Computed values

ruthenium (Ru) (P6₃/mmc, hexagonal), Cu-S complex formed by replacing two Ru atoms with one Cu and one S, 96-site supercell, pair separation 2.36 Å, lattice-site separation 2.71 Å, 4 common host neighbors
functional: r2SCAN
minimum S-Ru distance: 2.39 angstrom
displacement of S from the ideal lattice site: 0.52 angstrom